DFT results

interstitial hydrogen in low-density amorphous InGaZnO4 (5.24 g/cm³), 168-atom sample no. 2 / r²SCAN + transition-state theory (remark: a learned potential made the glass; the activation energy is too high, to judge by measurements) / common logarithm of the defect's diffusion coefficient in cm² s⁻¹, charge state +1, 100 °C -15.6 / common logarithm of the defect's diffusion coefficient in cm² s⁻¹, charge state +1, 200 °C -12.9 / common logarithm of the defect's diffusion coefficient in cm² s⁻¹, charge state +1, 300 °C -11.1 / common logarithm of the defect's diffusion coefficient in cm² s⁻¹, charge state +1, 400 °C -9.9